DFT results

Crystal & Space group & Theory & Result \\
\hline
Pt2ZnIn & I4/mmm & r²SCAN & C_abs/V of a small sphere in water (400–700 nm) 19 μm²/μm³; C_abs/V of a small sphere in water (700–1350 nm) 6.2 μm²/μm³ \\
La8GaBi5 & I-4, tetragonal & r²SCAN+rVV10 & average Bader volume of La 26.6 Å3; average Bader volume of Ga 36.9 Å3; average Bader volume of Bi 43.9 Å3 \\
Sr2LaGa11O20 & Cm & r²SCAN & B/G ratio 2.21; P-wave velocity VP 5.89 km/s; transverse sound velocity 3.13 km/s; average speed of sound 3.50 km/s; TD 447 K; minimum lattice thermal conductivity 1.2 W/m·K \\
Sr2Ni6B & Fm-3m, cubic & r²SCAN & real part of the dielectric function at 633 nm 7.4; dielectric loss factor ε″ at 633 nm wavelength 13 \\
Ti3InN & Cmmm, orthorhombic & r²SCAN & average Bader volume of Ti 12.1 Å3; average Bader volume of In 27.9 Å3; average Bader volume of N 12.0 Å3 \\
ZrTa5 & Cmmm, orthorhombic & r²SCAN & mean atoms-in-molecules (AIM) charge on Zr 0.91 e; mean atoms-in-molecules (AIM) charge on Ta -0.18 e \\
Ca2PtIn & Amm2, orthorhombic & r²SCAN & Vzz at the In nucleus 10.5 ×10²¹ V/m²; ηQ(In) 0.23; abs(CQ) for In 196 MHz; highest ν_NQR(In) 32.5 MHz \\
NaLiGeF6 & P312, trigonal & r²SCAN & r2SCAN-calculated gap in the absence of spin-orbit effects 7.37 eV \\
SrLa4Sb5 & Immm, orthorhombic & r²SCAN+rVV10 & ΔEf -1.4 eV atom⁻¹ \\
Sr4Pt4Si & P4_2/n, tetragonal & r²SCAN & ε2^inter(3 eV) 6.2; ε2^inter(5 eV) 5.6 \\
Fe2Rh6B & Fm-3m, cubic & r²SCAN & ε2^inter(0.5 eV) 93; ε2^inter(0.75 eV) 73; ε2^inter(1 eV) 46; ε2^inter(1.25 eV) 45; ε2^inter(1.5 eV) 48; ε2^inter(2 eV) 39 \\
MoAl12 & Im-3, cubic & r²SCAN & ε2^inter(0.5 eV) 83; ε2^inter(0.75 eV) 66; ε2^inter(1 eV) 94; ε2^inter(1.25 eV) 60; ε2^inter(1.5 eV) 53; ε2^inter(2 eV) 47 \\